LuCoGa5 (P4/mmm, No. 123) / GGA-PBE / atomic volume: 17.0 Å^3/atom
Li6TaNbO16 (C2, No. 5) / GGA-PBE / atomic volume: 11.0 Å^3/atom